First-principles data

Calculations on FeCrO2(OH)2 [Pm] with r2SCAN+rVV10 yield a D_calc of 4.05 g/cm^3, a decomposition energy ΔEd (compound minus competing phases) of 44 meV/atom and a cohesive energy of 4.78 eV/atom.